Computed values

| Formula | Symmetry | System | Method | Remark | Result |
|---|---|---|---|---|---|
| HfWO5 | C2/m | +1% strain applied along the [001] axis | DFT (r2SCAN) | - | longest O–neighbour distance in the first coordination sphere 2.263 Å; strain averaged over the two transverse directions -0.413 % |
| orthorhombic mercury(II) oxide | - | -0.75% strain applied along the [100] axis | r2SCAN+D3(BJ) | - | longest O–neighbour distance in the first coordination sphere 2.062 Å; strain averaged over the two transverse directions 0.347 % |
| monoclinic barium bismuthate | C2/m | +1.5% strain applied along the [001] axis | hybrid DFT (HSE06) | - | longest O–neighbour distance in the first coordination sphere 2.317 Å; strain averaged over the two transverse directions -0.468 % |
| NiGeO2 | P1 | at a pressure of 6 GPa | DFT-PBEsol | - | longest O–neighbour distance in the first coordination sphere 2.168 Å; relative volume variation -11.03 % |
| SiO2 (silica) | Cc | (001)-plane biaxial strain: +0.75% | hybrid DFT (HSE06) | - | longest O–neighbour distance in the first coordination sphere 1.610 Å |
| monoclinic nickel tungstate | - | (010)-plane biaxial strain: -1% | DFT (r2SCAN) | - | longest O–neighbour distance in the first coordination sphere 2.117 Å; relative change in the (010) interplanar spacing 0.963 % |
| WTiIr2O8 | Cmm2 | - | DFT (r2SCAN) | - | longest O–neighbour distance in the first coordination sphere 2.083 Å |
| CuS2O7 | P-1 | - | DFT (r2SCAN) | - | longest O–neighbour distance in the first coordination sphere 1.639 Å |
| C6H6N2O2Te | P-1 | - | r2SCAN+D3(BJ) | - | longest O–neighbour distance in the first coordination sphere 1.249 Å |
| Sr2CoN2O8 | C2/m | at a pressure of 8 GPa | DFT (r2SCAN) | doubtful: the cells may be in different spin or electronic states, so their differences needn't come from the stated change | longest O–neighbour distance in the first coordination sphere 1.426 Å; relative volume variation -9.110 % |
| Ca7In3O2 | Cmmm | - | DFT (r2SCAN) | - | longest O–neighbour distance in the first coordination sphere 2.470 Å |
| C4H5NO4Se | P-1 | - | rVV10 | - | longest O–neighbour distance in the first coordination sphere 1.635 Å |
| brownmillerite-type dicalcium aluminate | - | at a pressure of 4 GPa | hybrid DFT (HSE06) | - | longest O–neighbour distance in the first coordination sphere 1.878 Å; relative volume variation -2.463 % |
| CN6O | Pnma | at a pressure of 1 GPa | r2SCAN+D3(BJ) | - | longest O–neighbour distance in the first coordination sphere 1.217 Å; relative volume variation -5.868 % |
| Rb2PdPtO4 | Amm2 | -2.4% biaxial strain in the (100) plane | DFT (r2SCAN) | - | longest O–neighbour distance in the first coordination sphere 1.970 Å; relative change in the (100) interplanar spacing 0.646 % |
| La2TaNbO8 | C2 | +1.6% biaxial strain in the (100) plane | hybrid DFT (HSE06) | - | longest O–neighbour distance in the first coordination sphere 1.913 Å |
| PtNO2F6 | Cmmm | at a pressure of 8 GPa | r2SCAN+D3(BJ) | - | longest O–neighbour distance in the first coordination sphere 1.129 Å; relative volume variation -14.63 % |
| Ag3InP2O8 | C2/m | (001)-plane biaxial strain: +1.5% | hybrid DFT (HSE06) | - | longest O–neighbour distance in the first coordination sphere 1.553 Å; relative change in the (001) interplanar spacing -2.305 % |
| C13H10N4O5 | C2 | at a pressure of 2 GPa | r2SCAN+D3(BJ) | - | longest O–neighbour distance in the first coordination sphere 1.234 Å; relative volume variation -8.559 % |
| C4H12F4O2Se2Sn2 | P-1 | at a pressure of 1 GPa | r2SCAN+D3(BJ) | - | longest O–neighbour distance in the first coordination sphere 1.715 Å; relative volume variation -6.030 % |
| MgV2O5 | Cmcm | +1.2% strain applied along the [001] axis | DFT (r2SCAN) | - | longest O–neighbour distance in the first coordination sphere 2.026 Å; strain averaged over the two transverse directions -0.370 % |
| Ba2Si3O8 | P21 | +0.75% biaxial strain in the (001) plane | DFT (r2SCAN) | - | longest O–neighbour distance in the first coordination sphere 1.671 Å; relative change in the (001) interplanar spacing -0.547 % |
| CdCuZn2O4 | P2/m | at a pressure of 8 GPa | DFT (r2SCAN) | - | longest O–neighbour distance in the first coordination sphere 2.326 Å; relative volume variation -4.433 % |
| post-perovskite iron(III) oxide | Cmcm | - | DFT (r2SCAN) | - | longest O–neighbour distance in the first coordination sphere 2.037 Å |
| C2H2N4O12 | P21/c | (010)-plane biaxial strain: -2.4% | r2SCAN+D3(BJ) | - | longest O–neighbour distance in the first coordination sphere 1.468 Å; relative change in the (010) interplanar spacing 1.652 % |
| orthorhombic potassium aluminate | - | (001)-plane biaxial strain: +0.8% | DFT (r2SCAN) | - | longest O–neighbour distance in the first coordination sphere 1.765 Å; relative change in the (001) interplanar spacing -0.716 % |
| C2H5N3O3 | Cc | at 2 GPa | r2SCAN+D3(BJ) | - | longest O–neighbour distance in the first coordination sphere 1.241 Å; relative volume variation -7.339 % |
| C7H3ClN2O2 | P-1 | +1.6% strain applied along the [010] axis | HSE06+D3 | - | longest O–neighbour distance in the first coordination sphere 1.221 Å |
| ScBiO4 | Cmmm | at a pressure of 6 GPa | hybrid DFT (HSE06) | - | longest O–neighbour distance in the first coordination sphere 2.102 Å; relative volume variation -3.250 % |
| beta-Al2TiO5 | Cmcm | -2.4% biaxial strain in the (001) plane | DFT (r2SCAN) | - | longest O–neighbour distance in the first coordination sphere 2.169 Å; relative change in the (001) interplanar spacing 2.151 % |
| α-Bi2SeO5 | Aem2 | - | r2SCAN+D3(BJ) | - | longest O–neighbour distance in the first coordination sphere 2.441 Å |
| N-niobium(V) oxide | - | (001)-plane biaxial strain: -2.4% | hybrid DFT (HSE06) | - | longest O–neighbour distance in the first coordination sphere 1.974 Å; relative change in the (001) interplanar spacing 1.032 % |